Computed values

When a Pd_i center in HZO (HfZrO4) [#4] (alloy with ordered site occupancies) is calculated with r²SCAN (remark: the spin is unsure; a lower state may be missing), the number of singly occupied orbitals in the -3 charge state is 1, the number of singly occupied orbitals in the -4 charge state is 0.0, the local magnetic moment on the Pd atom in charge state +3, within its PAW sphere is 0.48 μ_B, the local magnetic moment on the Pd atom in charge state +1, within its PAW sphere is 0.61 μ_B and the local magnetic moment on the Pd atom in charge state -3, within its PAW sphere is 0.11 μ_B.
When interstitial Mo in monoclinic ZrO2 [P21/c] is calculated with r²SCAN (remark: the spin is unsure; a lower state may be missing), the number of singly occupied orbitals in the -2 charge state is 0.0 and the local magnetic moment on the Mo atom in charge state -1, within its PAW sphere is 0.91 μ_B.
We ran r²SCAN on a Mn_B center in c-boron arsenide and found that its number of singly occupied orbitals in the +1 charge state is 3, its number of singly occupied orbitals in the 0 charge state is 4, its number of singly occupied orbitals in the -1 charge state is 5, its local magnetic moment on the Mn atom in charge state +1, within its PAW sphere is 3.28 μ_B, its local magnetic moment on the Mn atom in charge state 0, within its PAW sphere is 3.56 μ_B and its local magnetic moment on the Mn atom in charge state -1, within its PAW sphere is 3.84 μ_B.
We ran r²SCAN on a Ba_In center in InAl3P4 [#215] (alloy with ordered site occupancies) and found that its number of singly occupied orbitals in the +1 charge state is 0.0, its number of singly occupied orbitals in the 0 charge state is 1, its number of singly occupied orbitals in the -1 charge state is 0.0 and its local magnetic moment on the Ba atom in charge state 0, within its PAW sphere is 0.04 μ_B.
When I on Sb's site in Al4Sb3As [P-43m] (an ordered alloy) is calculated with r2SCAN+rVV10, the number of singly occupied orbitals in the +2 charge state is 0.0, the number of singly occupied orbitals in the +1 charge state is 1, the number of singly occupied orbitals in the 0 charge state is 0.0 and the local magnetic moment on the I atom in charge state +1, within its PAW sphere is 0.00 μ_B.